orthorhombic MgSiN2 [Pna21], interstitial H, in the growth that favours it most; r2SCAN with HSE06 band edges; defect formation energy E^f for a mid-gap Fermi level 2.26 eV
PtP2S6 [C2], N substitutional on S (N(S)), Wyckoff position 4c at (0.24, -0.0, 0.76), growth conditions giving the defect its lowest formation energy; r2SCAN+rVV10 with HSE06 band edges (remark: further charges may be stable); defect formation energy E^f for a mid-gap Fermi level 3.40 eV